Computed values

We ran WC on Cd6Mg5HgS6Te6 (space group P31m) (remark: doubtful: it includes the strain energy of another functional's geometry) and found that its ΔEf is -0.7 eV atom⁻¹.
When Sn2SeS (space group P4/mmm) is calculated with DFT-r2SCAN, the volume per atom is 26 Å³/atom.
We ran DFT-PBE on TaNb3C4 (space group Pm-3m) and found that its energy of mixing ΔE_mix (reference states: TaC and NbC, both in space group Fm-3m) is -2.571 meV per atom and its highest phonon frequency at q = 0 for the cell used in the calculation is 586.2 cm^-1.
When a neutral Hf vacancy in HfZr2CN2 (space group P3m1) (24-atom cell) is calculated with BLYP, the DOS near EF (about ±0.4 eV) is 0.191 states/eV per atom.
When In3AlGa2Zn3O12 (space group Cm) is calculated with SevenNet-l3i5 (machine-learned potential), the volume per atom is 12 Å³/atom.
When a (100)-oriented surface of GeZrO4 (space group Cmmm) (6.5 Å film) is calculated with DFT-PBEsol, the calculated band gap is 1.8 eV.
We ran DFT-PBE on NiAl5 (space group C2/m) and found that its calculated band gap is 0.0 eV.
When a neutral Li interstitial defect in InGa4AlN6 (space group P3m1) (36-atom cell, from the pure elements) is calculated with DFT-PBE, the defect formation enthalpy ΔHf is 0.9 eV.